Simulation summary

formula  symmetry  method  remark  result
delafossite palladium cobaltate  -  r2SCAN+U  may be too low, without LO-TO splitting  largest phonon frequency in the Brillouin zone 740 cm⁻¹
cubic Ba2 Ir1 Mg1 O6  #225  DFT-r2SCAN  -  largest phonon frequency in the Brillouin zone 745 cm⁻¹; average phonon wavenumber 316 cm⁻¹; Debye temp. (from avg. phonon frequency) 606 K; largest gap in the vibrational density of states (VDOS) 94 cm⁻¹; zero-point energy 58.8 meV per atom; specific heat at constant volume at 298 K 0.341 J g⁻¹ K⁻¹